## hexagonal LaRu3Ga2 (P6/mmm, #191)
r²SCAN with spin–orbit coupling results
magnetocrystalline anisotropy energy per unit volume: 1.43 MJ/m³
anisotropy energy E_ani: 0.32 meV per magnetic atom
magnetic anisotropy field HK: 14 T
magnetic hardness parameter √(K/(μ₀M_s²)): 5.05
theoretical (BH)_max: 14 kJ/m³